Computed values

monoclinic HfO2(001) slab contacted on both sides by TiN(111), Hf atom (bonded to 6 O at 1.99 to 2.36 Å; 2.7 Å into the monoclinic HfO2(001) from the electrode's outer plane) in a stack
functional: PBEsol ΔSCF on r²SCAN geometries
remark: atoms' shifts narrowly missed their lab check; one small model of the interface; a final state screened by an electron from the metal, up to 1 eV under the poorly screened one; the oxide's binding energies are probably too high
difference of the Hf 4f binding energy from that of gaseous HfF4 (the solid's counted from the Fermi level, and the gas's from the vacuum level): -8.75 eV